RhPb2 intermetallic (I4/mmm) / PBEsol with the coupling to phonons / Sommerfeld coefficient γ: 17.25 mJ/(mol K²)